Computed values

Formula, Symmetry, Theory, Result
BaSiN2, #64, DFT-r2SCAN, density 5.27 g/cm³; energy above competing phases -133 meV/atom; cohesive energy 5.44 eV/atom
Ag2SiS3, #9, "a model fitted to full electron-phonon transport (PBEsol, on bands fitted to HSE06's)", "best power factor with electrons, as a mean over directions, by a model fitted to full matrix elements 5.2 μW/(cm K²)"
MgSnAsP, #24, "r2SCAN, without spin-orbit coupling, over all directions", mean electron mass 0.14 m_e
NdCdAsO, #129, "full matrix elements in PBEsol, on HSE06's bands", electron mobility from full matrix elements 250 cm²/(V s)
RbCO, #139, DFT-r2SCAN, net moment 0.00 μB/atom
CaTiGeO5, #15, DFT-r2SCAN, lattice thermal conductivity in its best direction at 300 K by the Boltzmann equation in r2SCAN 3.00 W/(m K)
Zr4BN3, #221, anisotropic Eliashberg theory in r2SCAN, "superconducting temperature by anisotropic Eliashberg theory in r2SCAN, with any correction for spin-orbit coupling 5.6 K"
HfZr2N3, P-3m1, DFT-r2SCAN, energy of formation -1.93 eV/atom